DFT results

Ta2Si, (101) film, about 10 Å thick
functional: PBEsol
density of states within about 0.2 eV of the Fermi level: 0.834 states/eV per atom